Calculated properties

With rVV10, we obtain for a neutral Te$_\text{i}$ center in Bi2 Ge1 Sb2 Te7 (P-3m1, trigonal) (vs. pure elements, 36 atoms/cell) (remark: doubtful) a defect formation enthalpy ΔH$_{f}$ of 1.78 eV.
With HSE06+D3(BJ), we obtain for a neutral Vac$_\text{S}$ center (site 5 of 5) in Hf1 S10 Ti4 (P-3m1, trigonal) (vs. pure elements, 45 atoms/cell) (remark: doubtful: it includes the strain energy of another functional's geometry) a defect formation enthalpy ΔH$_{f}$ of 4.39 eV.
Calculations on a neutral Vac$_\text{Zn}$ center (site 1 of 3) in Ag1 Ge3 La2 Zn4 (P-4m2, tetragonal) (vs. pure elements, 30 atoms/cell) with r2SCAN+SOC (remark: doubtful: it includes the strain energy of another functional's geometry) yield a defect formation enthalpy ΔH$_{f}$ of 0.46 eV.
Calculations on a neutral Vac$_\text{Ni}$ center (next to 8 Al, 1 Co and 5 Ni) in Al6 Co1 Ni3 Ru2 (P4mm, tetragonal) (vs. pure elements, 48 atoms/cell) with r2SCAN meta-GGA yield a defect formation enthalpy ΔH$_{f}$ of 1.48 eV.
Calculations on a neutral K vacancy in KH (Fm-3m) (32-atom cell, K-rich) with DFT-LDA (remark: doubtful: it includes the strain energy of another functional's geometry) yield a defect formation enthalpy ΔH$_{f}$ of 3.42 eV.
With HSE06 hybrid DFT, we obtain for a neutral Vac$_\text{Sn}$ center (site 2 of 2) in Pt1 Se10 Sn4 (P-3m1, trigonal) (vs. pure elements, 45 atoms/cell) (remark: doubtful: it includes the strain energy of another functional's geometry) a defect formation enthalpy ΔH$_{f}$ of 5.14 eV.
Calculations on a neutral Vac$_\text{Pt}$ center in Ca3 Pt4 Y1 (I4/mmm, tetragonal) (vs. pure elements, 32 atoms/cell) with HSE06 hybrid DFT (remark: doubtful: it includes the strain energy of another functional's geometry) yield a defect formation enthalpy ΔH$_{f}$ of 1.62 eV.
Calculations on a neutral Vac$_\text{Zr}$ center (11-fold site) in Sb2 Zn1 Zr6 (P31m, trigonal) (vs. pure elements, 27 atoms/cell) with optPBE-vdW (remark: doubtful: it includes the strain energy of another functional's geometry) yield a defect formation enthalpy ΔH$_{f}$ of 2.82 eV.
Calculations on a neutral Co$_\text{i}$ center in B1 indium(III) nitride (vs. pure elements, 32 atoms/cell) with r2SCAN+rVV10 yield a defect formation enthalpy ΔH$_{f}$ of 4.79 eV.
Calculations on a neutral Sc interstitial in ScAlGe (P4/nmm) (24-atom cell, from the pure elements) with PET-MAD-S 1.6 (machine-learned potential) yield a defect formation enthalpy ΔH$_{f}$ of 4.28 eV.
Calculations on a neutral Vac$_\text{Zr}$ center (next to 4 C and 2 N) in C1 N1 Nb1 Zr1 (Pmm2, orthorhombic) (vs. pure elements, 32 atoms/cell) with r2SCAN meta-GGA yield a defect formation enthalpy ΔH$_{f}$ of 5.07 eV.
With r2SCAN meta-GGA, we obtain for a neutral Ni$_\text{Pd}$ center in Ga1 Ni1 Pd1 Sc1 (F-43m, cubic) (vs. pure elements, 32 atoms/cell) a defect formation enthalpy ΔH$_{f}$ of 0.57 eV.